Task: estimate the HSEsol result for ZnPb₃S₃Se (Amm2).
Answer: calculated bandgap energy 0.54 eV

Task: estimate the r2SCAN-L result for SnPb₆GeSe₈ (Cm).
Answer: effective mass of electrons 0.24 mₑ

Q: What does HSE12+SOC give for the (112̄0) surface of KIrS₂ (P3̄m1) (3.7 Å film)?
A: The CBM depth below vacuum is 2.70 eV.

Q: What does MACE-MPA-0 (machine-learned potential) give for a neutral In vacancy defect (site 1 of 2) in InGa₂PAs₂ (P3m1) (36-atom cell, from the pure elements)?
A: The E_form is 1.78 eV.

Q: What does r2SCAN meta-GGA give for RhNi₃ (Pmmn)?
A: The calculated bandgap energy is 0.00 eV.

Q: What does AM05 give for the (110) surface of ScNiAl₄ (P2₁/m) (11.4 Å film)?
A: The near-Fermi-level density of states (DOS, window half-width ≈ 0.2 eV) is 0.463 states/eV per atom.

Task: estimate the r2SCAN meta-GGA result for CoPdNi₂ (P3m1).
Answer: softest optical mode frequency at q = 0 (negative if unstable) 80.21 1/cm

Task: estimate the r2SCAN meta-GGA result for the (100) surface of Ca₆ZnAl (I4/mmm) (13.2 Å film) (remark: doubtful).
Answer: near-Fermi-level density of states (DOS, window half-width ≈ 0.2 eV) 0.890 states/eV per atom